DFT results

SiO2 α-quartz (0001) with 9.7 Q2 silanols per nm², subsequently modified by adding 4.2 HCl per nm², recoil ejection of H2O from the surface, COM kick to H2O along the outward normal, 1 O-Si bond to slab, group's O at depth 3.30 Å from topmost atom, A_cell = 1.44 nm², T = 0 K / r²SCAN molecular dynamics (remark: not checked against measurements) / residual outward E_trans of escaped H2O (est., E_recoil = 7.402 eV): 0.79 eV / residual outward E_trans of escaped H2O (est., E_recoil = 7.809 eV): 0.86 eV / residual outward E_trans of escaped H2O (est., E_recoil = 8.238 eV): 0.56 eV